Calculated properties

When a Zn atom (bonded to 4 O at 1.93 to 2.18 Å) in amorphous oxide with a metal composition of In:Ga:Zn = 2:1:2 (defect-free, melt-quenched sample 5) is calculated with HSE06 on r2SCAN geometries (remark: such values missed their lab check; a learned potential made the glass), the zinc-67 quadrupolar coupling C_Q is -19.6 MHz. We ran HSE06 on r2SCAN geometries on an In atom (bonded to 4 O at 2.03 to 2.11 Å) in a-InZnO (In:Zn = 5:1) (defect-free, melt-quenched sample 6) (remark: such values missed their lab check, which had only other elements; a learned potential made the glass) and found that its ¹¹⁵In quadrupolar coupling constant C_Q is 216 MHz. We ran PBEsol on HSE06 geometries on F on O's site next to Y on Al's site in alpha-Al2O3 in R-3c (charge 0, spin 1/2, about C1 symmetry, nucleus: O with 4 Al at 1.85 to 1.96 Å, 3.53 Å from the atom with the most spin) (remark: this charge is never the stable one) and found that its isotropic hyperfine parameter a for ¹⁷O is -72.6 MHz, its anisotropic ¹⁷O hyperfine coupling constant b (A∥ = a + 2b) is -3.99 MHz, its eQV_zz/h at the ¹⁷O nucleus is 1.73 MHz and its net unpaired spin inside the atomic Voronoi polyhedron is 0.043 electrons. When one impact of a neutral 25 eV Ar atom on β-Si$_{3}$N$_{4}$(0001) with a density of 6.0 nm⁻² F and 6.0 nm⁻² NH (perpendicular incidence, target point 0.1 Å from the highest Si, line 0.93 Å from F lying 1.1 Å above the top and 0.10 Å from Si lying 0.1 Å below the top, substrate at 0 K, depth zero at the host's highest atom and negative above it) is calculated with r2SCAN molecular dynamics (remark: one trajectory, not a mean), the nearest-neighbor distance of the projectile at t = 42.8 fs is 1.98 Å, the nearest-neighbor distance of the projectile at t = 66.8 fs is 2.28 Å, the nearest-neighbor distance of the projectile at t = 84.8 fs is 2.81 Å, the nearest-neighbor distance of the projectile at t = 101.3 fs is 2.83 Å, the nearest-neighbor distance of the projectile at t = 117.8 fs is 3.28 Å and the nearest-neighbor distance of the projectile at t = 134.3 fs is 3.62 Å. We ran harmonic transition-state theory on optB88-vdW//rev-vdW-DF2 on the surface reaction HCOOH_ads → HCO_ads + OH_ads on Mo(321) with a Cl precoverage of 7.2 × 10¹⁴ atoms/cm² (1.11 nm² of surface per periodic cell) (remark: the same calculation in rev-vdW-DF2 missed its lab check on clean surfaces' barriers; any barrier to entering the layer is left out) and found that its log10(s$_{r}$) at 300 °C, with s$_{r}$ the reactive sticking coefficient without blocking by the layer is -0.2. When an ordered monolayer of the thiol C11H22S (R-SH → RS* + ½ H2, R = undec-10-enyl) on bare Al(111) (3.63 molecules per nm², 1 per cell) is calculated with rev-vdW-DF2 (remark: not checked against measurements; a thicker slab binds a little more weakly), the ΔE$_{rxn}$ per molecule (vs uncoated surface + gas, negative if favourable) is -2.06 eV and the reaction energy per unit area relative to the uncoated surface and gas-phase molecules (negative = favorable) is -7.5 eV/nm². When an O atom (bonded to 4 In; to 3 In without the defect; 3.92 Å from the defect) at interstitial H (charge -1; as a hydroxyl; nearest metals In at 2.5 Å, In at 2.6 Å, In at 2.6 Å, In at 2.7 Å and In at 3.0 Å) in non-crystalline In$_{2}$O$_{3}$ is calculated with r2SCAN (remark: not checked against measurements; a learned potential made the glass; it may ionize in a larger cell; metals trap two of the electrons, and in HSE06 such forms are almost never as stable as charge +1; includes a lasting rearrangement of the glass; without the cell's charged background, about 0.2 eV higher per unit of positive charge; with the core hole its sign may differ), the O 1s binding energy shift in the initial-state approximation, relative to the O mean in the pristine film is 0.60 eV and the O 1s binding energy shift in the initial-state approximation, relative to the same atom without the defect is 0.11 eV. We ran PBEsol on rescaled r2SCAN geometries on an extra O atom in amorphous Ni60Nb40 (mean over cells, without zero-point energy) (remark: not checked against measurements; an unconverged hop may be higher; for H in metallic glasses such barriers are mostly above the measured ones; a learned potential made the glass) and found that its permeability activation energy E$_{Φ}$ per atom referenced to ³O$_{2}$(g) is -1.83 eV. We ran HSE06 on r2SCAN geometries on an O atom (bonded to 3 In and 1 Zn at 2.05 to 2.26 Å) in amorphous In-Ga-Zn oxide (In:Ga:Zn = 10:1:1) (defect-free, quenched sample 7) (remark: such values missed their lab check; a learned potential made the glass) and found that its ¹⁷O quadrupole coupling constant (C_Q) is -1.52 MHz. We ran harmonic transition-state theory on RPBE//rev-vdW-DF2 on the bond-breaking step CH$_{3}$OH* → CH$_{3}$O* + H* on chlorine-precovered rhodium (211), 5.6 Cl nm⁻² (1.07 nm² of surface per periodic cell) (remark: any barrier to entering the layer is left out) and found that its log10(s$_{r}$) at 300 °C, with s$_{r}$ the reactive sticking coefficient without blocking by the layer is -12.5. We ran HSE06 on r2SCAN geometries on SiC (polytype 3C, space group F-43m, dopant Pb, C-site dopant occupancy 3.12%, concentration 1.5×10²¹ cm⁻³) (regularly spaced neutral dopants, constrained to the pristine r2SCAN cell, no SO coupling) (remark: not checked against measurements) and found that its free-carrier-to-dopant ratio n$_{free}$/N$_{dop}$ (carriers in host bands) is 0.00, its calculated band gap of the pristine host is 2.223 eV and its calculated doped-supercell band gap (filled to empty bands, sampled k-points) is 0.515 eV. We ran PBE0-D3(BJ)/SMD//B3LYP-D4 on the Si-O hydrolysis step in acidic wet etching of SiO$_{2}$ (modeled by the Si(OSiH$_{3}$)(OH)$_{2}$-OSiH$_{3}$ cluster) with aqueous H$_{3}$O⁺ (no further explicit waters, etchant at 1 mol/L, associative path) (remark: this method missed its lab check; with so few waters the barrier may be far off) and found that its activation free energy at 25 °C (largest rise from the reactants or any earlier minimum) is 84.9 kJ/mol and its per-bond log10 TST rate (rate in s⁻¹) for 1 M etchant at T = 25 °C is -2.1. We ran HSE06-D3(BJ)//r2SCAN+rVV10 on the ligand transfer F* + SiHCl(CH3)2 → H* + SiFCl(CH3)2, which hands H to a top Al atom (originally bonded to 5 F) on α-AlF$_{3}$(01$\bar{1}$2) (CN = 5 site) (simulation cell with a 1.92 nm² cross-section parallel to the surface) (remark: r2SCAN+rVV10 missed its lab check on barriers; a lower path may exist) and found that its activation energy E$_{a}$, referenced to the adsorbed state is 2.17 eV, its transition-state energy relative to the separated reactants is 1.13 eV and its backward barrier from the adsorbed product state is 0.10 eV. We ran PBE0-D3(BJ)//ωB97X-D3(BJ) on the gas-phase dissociative ionization e⁻ + PH(NEt2)2 → PH(NEt2) + NEt2⁺ (rearranged) + 2 e⁻ (remark: not checked against measurements) and found that its E$_{th}$ (thermochemical, 0 K) is 7.81 eV. When the band of the torsion of OH bonded to Hf (mixed with the Hf-O stretch of OH bonded to Hf; motion of the slab's own bonds; 3 modes per cell) at the reacting site before the step O-H* + HfI4 → O-HfI3* + HI on hydroxylated m-HfO$_{2}$($\bar{1}$11) with 2.3 terminal and 2.3 bridging OH groups per nm² (cell covering 1.3 square nanometres) is calculated with PBEsol (remark: such values missed their lab check in r2SCAN+rVV10; less sure, as it couples to atoms that were held), the mean harmonic wavenumber weighted by IR intensity is 524 1/cm. When the reaction H(g) + F* → HF(g) (abstraction by a radical) at a surface Si atom on F-covered Si(111) (1.15 nm² cell) is calculated with HSE06-D3(BJ)//r2SCAN+rVV10 (remark: r2SCAN+rVV10 missed its lab check on barriers), the E$_{a}$ (relative to the adsorbed state) is 0.99 eV, the transition-state energy relative to the separated reactants is 0.97 eV, the backward barrier from the adsorbed products is 1.56 eV and the overall barrier height, largest energy difference between any state and a later, higher one, counting desorption is 0.99 eV.